GGA-PBEsol run on a-SiO₂ terminated by OH at an areal density of 4.1 nm⁻², band of the bend of OH bonded to Si (mixed with the motion of the slab's own bonds; the 3rd highest in wavenumber of 3 such; one mode per cell) at the reacting site before the step O-H* + Si(nPr)(OMe)3 → O-Si(nPr)(OMe)2* + MeOH, 1.5 nm² supercell (remark: not checked against measurements; one small patch, and a learned potential made the glass; less sure, as it couples to atoms that were held; rough, from few k-points) finished: per-cell infrared absorption intensity summed over x and y in the surface plane = 360 km/mol